Simulation summary

CuInSe2 [P3m1] | HSE06 hybrid DFT (remark: doubtful: it includes the strain energy of another functional's geometry) | E − E(I4̄2d) 76.17 meV/atom
ZnGeAs₂ [P4̄m2, #115] | rev-vdW-DF2 (remark: doubtful: it includes the strain energy of another functional's geometry) | E − E(I4̄2d) 21.86 meV/atom
CuAu-ordered InCuTe₂ [P4̄m2, #115] | HSE06 hybrid DFT (remark: doubtful: it includes the strain energy of another functional's geometry) | E − E(I4̄2d) 1.88 meV/atom
ZnBeS₂ [Pmn2₁, #31] | DFT-LDA (remark: doubtful: it includes the strain energy of another functional's geometry) | E − E(I4̄2d) 12.07 meV/atom
InCuS₂ [R3m, #160] | DFT (PBEsol) | E − E(I4̄2d) 64.36 meV/atom
SnZnAs₂ [R3m, #160] | PET-OMat-S (machine-learned potential) | E − E(I4̄2d) 31.28 meV/atom